r²SCAN gives tetragonal MnRhPt6 (No. 123) a net magnetic moment of 0.0 μB/atom.
r²SCAN predicts that orthorhombic Ga3Al5 (No. 69) has a mean Bader basin volume (Ga) of 19.3 Å³ and a mean Bader basin volume (Al) of 14.6 Å³.